Computed values

I-42d CuGaS2(110) on R-3m NaTmS2(10-14)
functional: r²SCAN+rVV10 with HSE06 band edges
remark: 4f levels left out
valence offset (film less substrate): 1.35 eV
conduction offset (film less substrate): 0.370 eV

tetragonal Si₃Ge(112) [diamond structure (110)]/cubic cadmium fluoride (110) heterointerface
functional: r²SCAN+rVV10 with HSE06 band edges
valence offset (film less substrate): 5.10 eV
conduction offset (film less substrate): 0.702 eV

Pca21 HfO2(110) on I-42d SiO2(100), fit 2
functional: r²SCAN+rVV10 with HSE06 band edges
valence offset (film less substrate): -0.0724 eV
conduction offset (film less substrate): -1.86 eV

tetragonal Cs₂HgO₂(101)/orthorhombic strontium hafnate (010) heterointerface
functional: r²SCAN+rVV10 with HSE06 band edges
valence offset (film less substrate): -0.177 eV
conduction offset (film less substrate): -2.51 eV

rhombohedral yttrium oxyfluoride (0001)/cubic lead titanate (100) heterointerface
functional: r²SCAN+rVV10 with HSE06 band edges
valence offset (film less substrate): -1.29 eV
conduction offset (film less substrate): 2.66 eV

zircon-type hafnium silicate (101)/cubic indium antimonide (110) heterointerface
functional: r²SCAN+rVV10 with HSE06 band edges
valence offset (film less substrate): -3.37 eV
conduction offset (film less substrate): 3.84 eV

tetragonal zirconia(100)/tetragonal copper gallium sulfide (110) heterointerface
functional: r²SCAN+rVV10 with HSE06 band edges
valence offset (film less substrate): -2.85 eV
conduction offset (film less substrate): 0.664 eV

orthorhombic LaOS(110)/tetragonal tin dioxide (101) heterointerface
functional: r²SCAN+rVV10 with HSE06 band edges
valence offset (film less substrate): 2.96 eV
conduction offset (film less substrate): 2.62 eV

cubic rubidium hexachlorotellurate (110)/hexagonal cadmium sulfide (112̄0) heterointerface
functional: r²SCAN+rVV10 with HSE06 band edges
valence offset (film less substrate): -1.27 eV
conduction offset (film less substrate): -0.385 eV

Cmm2 V2MoO8(010) on P63/mmc MoTe2(0001)
functional: r²SCAN+rVV10 with HSE06 band edges
valence offset (film less substrate): -1.57 eV
conduction offset (film less substrate): -0.830 eV

P42/nmc ZrO2(001) on P41212 SiO2(001)
functional: r²SCAN+rVV10 with HSE06 band edges
valence offset (film less substrate): 0.664 eV
conduction offset (film less substrate): -1.20 eV

F-43m CdS(111)A on P63/mmc SrIn2P2(0001), fit 2
functional: r²SCAN+rVV10 with HSE06 band edges
valence offset (film less substrate): -1.44 eV
conduction offset (film less substrate): -0.335 eV

orthorhombic Ba₂ZnAs₂(010)/cubic zirconia(111) heterointerface
functional: r²SCAN+rVV10 with HSE06 band edges
valence offset (film less substrate): 3.27 eV
conduction offset (film less substrate): -0.609 eV

tetragonal barium orthostannate (001)/tetragonal bismuth oxyfluoride (001) heterointerface
functional: r²SCAN+rVV10 with HSE06 band edges
valence offset (film less substrate): 2.09 eV
conduction offset (film less substrate): 2.31 eV

orthorhombic AlInN₂(100) [wurtzite (11-20)]/tetragonal InGaAs₂(112) [zincblende (110)] heterointerface
functional: r²SCAN+rVV10 with HSE06 band edges
valence offset (film less substrate): -1.35 eV
conduction offset (film less substrate): 0.606 eV

P63/mmc BN(0001) on Pm-3m BaSnO3(100)
functional: r²SCAN+rVV10 with HSE06 band edges
valence offset (film less substrate): 0.412 eV
conduction offset (film less substrate): 3.35 eV

α-Mg₃Sb₂(101̄1)/cubic potassium chloride (100) heterointerface
functional: r²SCAN+rVV10 with HSE06 band edges
valence offset (film less substrate): 4.49 eV
conduction offset (film less substrate): -1.59 eV

monoclinic yttrium orthosilicate (101̄)/hexagonal InGaO₃(101̄0) heterointerface
functional: r²SCAN+rVV10 with HSE06 band edges
valence offset (film less substrate): 0.0219 eV
conduction offset (film less substrate): 3.29 eV

cubic silicon(111)/monoclinic ScAl₃N₄(010) [wurtzite (11-20)] heterointerface
functional: r²SCAN+rVV10 with HSE06 band edges
valence offset (film less substrate): 2.71 eV
conduction offset (film less substrate): -1.22 eV

rhombohedral strontium cyanamide (011̄2)/monoclinic ScAl₃N₄(010) [wurtzite (11-20)] heterointerface
functional: r²SCAN+rVV10 with HSE06 band edges
valence offset (film less substrate): -0.0587 eV
conduction offset (film less substrate): -0.690 eV

Fm-3m CaS(100) on Pm-3m ScF3(100)
functional: r²SCAN+rVV10 with HSE06 band edges
valence offset (film less substrate): 4.51 eV
conduction offset (film less substrate): -0.886 eV

orthorhombic dicalcium silicate (100)/rhombohedral RbTbSe₂(101̄1) heterointerface
functional: r²SCAN+rVV10 with HSE06 band edges
remark: 4f levels left out
valence offset (film less substrate): -0.956 eV
conduction offset (film less substrate): 2.44 eV

cubic Ca₃SnO(100)/trirutile magnesium tantalate (100) heterointerface
functional: r²SCAN+rVV10 with HSE06 band edges
valence offset (film less substrate): 4.84 eV
conduction offset (film less substrate): 0.635 eV

tetragonal magnesium fluoride (110)/cubic cadmium sulfide (110) heterointerface
functional: r²SCAN+rVV10 with HSE06 band edges
valence offset (film less substrate): -4.84 eV
conduction offset (film less substrate): 2.69 eV